Computed values

Ba-Ag-Zn compound BaAg3Zn2 (P6/mmm, No. 191), (11-21) face / r²SCAN+rVV10 / specific surface energy: 0.90 J m-2
manganese iron boride MnFeB2 (Amm2, No. 38), (111) face / DFT (r2SCAN) / specific surface energy: 2.30 J m-2
palladium aluminum silicide Pd4AlSi (Pmc21, No. 26), (010) face / DFT (r2SCAN) / specific surface energy: 1.52 J m-2
chalcopyrite magnesium germanium arsenide, (001) face / r²SCAN+rVV10 / specific surface energy: 0.93 J m-2
chalcopyrite CdSnSb2, (101) face / r²SCAN+rVV10 / specific surface energy: 0.61 J m-2
LaGeBi (Cmcm, No. 63), (111) face / r²SCAN+rVV10 / specific surface energy: 0.86 J m-2
calcium copper vanadium oxide Ca7CuV8O16 (C2, No. 5), (100) face / DFT (r2SCAN) / specific surface energy: 1.00 J m-2
V3Si2O8 (Cmce, No. 64), (011) face / r²SCAN+rVV10 / specific surface energy: 1.97 J m-2
Fe-Ga-Al compound Fe4GaAl3 (Pmmm, No. 47), (010) face / DFT (r2SCAN) / specific surface energy: 1.81 J m-2
Bi3AsTe6 (R3m, No. 160), (10-17) face / r²SCAN+rVV10 / specific surface energy: 0.40 J m-2
magnesium nickel phosphide Mg2Ni3P (R-3m, No. 166), (02-21) face, without spin polarization / DFT (r2SCAN) / specific surface energy: 1.60 J m-2
calcium nickel germanide CaNi2Ge2 (I4/mmm, No. 139), (103) face, without spin polarization / DFT (r2SCAN) / specific surface energy: 1.05 J m-2
YSc2O4 (Cmmm), (130) surface / r²SCAN+rVV10 / specific surface energy: 0.46 J m-2
BiSb15Br48 (Cm), (001) surface / r²SCAN+rVV10 / specific surface energy: 0.14 J m-2
Sc-Ru-Ga compound Sc2RuGa8 (P4/mmm, No. 123), (001) face / DFT (r2SCAN) / specific surface energy: 1.30 J m-2
MoB3 (molybdenum triboride) (R-3m, No. 166), (10-12) face / DFT (r2SCAN) / specific surface energy: 3.06 J m-2
Th-Tl compound Th2Tl (I4/mcm, No. 140), (112) face / DFT (PBEsol) / specific surface energy: 1.14 J m-2
ruthenium tantalum oxide RuTaO4 (I41md, No. 109), (110) face / DFT (r2SCAN) / specific surface energy: 1.53 J m-2
Ag2MgSiSe4 (Pc, No. 7), (230) face / r²SCAN+rVV10 (remark: perhaps lowered by a distortion) / specific surface energy: 0.43 J m-2
lanthanum palladium silicide La3Pd5Si (Imma, No. 74), (010) face / DFT (r2SCAN) / specific surface energy: 1.19 J m-2
Sc-Hf compound ScHf (P-6m2, No. 187), (10-11) face / DFT (r2SCAN) / specific surface energy: 1.57 J m-2
scandium platinum silicide Sc2Pt3Si5 (Ibam, No. 72), (011) face / DFT (r2SCAN) / specific surface energy: 1.33 J m-2
copper nickel oxide CuNi3O6 (P-1, No. 2), (2-11) face / DFT (r2SCAN) / specific surface energy: 0.86 J m-2
mercury cadmium zinc telluride Hg2Cd2ZnTe5 (I-4m2, No. 119), (118) face / DFT (r2SCAN) / specific surface energy: 0.26 J m-2